DFT results

PBEsol predicts that VNb2Rh3 (space group P4/mmm) (remark: without LO-TO splitting) has a highest zone-center phonon frequency of 263 cm-1. optB88-vdW predicts that MgCd3S3Se (space group Pm) has a mean electron effective mass of 0.14 m_e. r²SCAN predicts that TaAl2Cu (space group P4/mmm, no. 123) has a phonon-limited resistivity at 300 K of 7.5 μΩ cm. PBEsol predicts that Ba2ScZrO6 (space group C2/m, no. 12) (at the lattice parameters of Ba2YZrO6) has a mean distance to the nearest neighbour of 2.299 Å and a mean distance from the Sc site to its 6 nearest neighbours of 2.144 Å. PBEsol gives Ga3AlP2As2 (space group P3m1) (+2.4% uniaxial strain along [1-100]) an energy relative to the unstrained cell of 4.675 meV/atom and a uniaxial stress, positive in tension of 2.919 GPa. PBEsol gives MgSn5 (space group P-62m, no. 189) (uniaxial [0001] strain of +1.5%) a lattice constant a of 5.670 Å, a lattice constant c of 5.500 Å, a density of 6.700 g/cm³, a mean distance to the nearest neighbour of 3.243 Å, a longest distance from Sn to its first shell of neighbours of 3.347 Å and a mean transverse strain of -0.353 %. N12-SX predicts that HgPb3S4 (space group P-43m, no. 215) has a calculated band gap of 0.75 eV. r2SCAN+D3(BJ)-ATM gives KNa2BiBr6 (space group R3, no. 146) a volume of 33.0 Å³/atom.